DFT results

* RbTl(SH)2 (space group I4/m): r²SCAN energy above hull 4 meV/atom, cohesive energy 2.84 eV/atom, density 4.42 g/cm³, formation energy with spin-orbit coupling -0.580 eV/atom